Calculated properties

According to r2SCAN, interstitial tin diffusion in V2AlC [P63/mmc, #194] has a magnetic moment of Sn (at the transition state) of 0 μB, a relaxation volume (at the transition state) of 24.2 Å³, a shortest Sn-Al distance (at the transition state) of 2.44 Å and a shortest Sn-V distance (at the transition state) of 2.56 Å. At the r2SCAN level, tin diffusion via vacancies in Ta2AlC [P63/mmc, #194] (substituting for Al, as a complex with a vacant Al site) shows a magnetic moment of Sn (at the transition state) of 0 μB, a relaxation volume (at the transition state) of 5.2 Å³, a shortest Sn-Ta distance (at the transition state) of 2.82 Å and a shortest Sn-Al distance (at the transition state) of 3.04 Å.